DFT results

amorphous Al₂O₃ MIM capacitor with Ru(0001) electrodes, Ru atom (bonded to 1 O at 2.14 Å and 9 Ru at 2.58 to 2.81 Å; in the electrode's outer plane) in a stack by r2SCAN ΔSCF (remark: atoms' shifts narrowly missed their lab check; one small model of the interface; the stack has a lower, rebuilt form) → Fermi-referenced Ru 3d binding energy of the solid minus the vacuum-referenced value for RuO₄ gas -15.31 eV, Ru 3d chemical shift from the mean binding energy in the electrode interior -0.18 eV